{"formula": "HfNb2IrO8", "sg": "Cmmm", "case": "neutral oxygen self-interstitial (O_{i}), 24-atom cell", "xc": "HSE06", "N(E) within ~0.4 eV of EF [states/eV per atom]": 0.000}
{"formula": "Fe2Ir4GaAl", "sg": "P4/mmm", "case": "neutral iridium on the aluminum site (IrAl), 32-atom cell", "xc": "PBEsol", "N(E) within ~0.4 eV of EF [states/eV per atom]": 0.696, "spin polarization near the Fermi level [%]": -40.77, "total magnetization of the cell [μB]": 33.55, "largest single-site spin moment (m_max) [μB]": 3.174}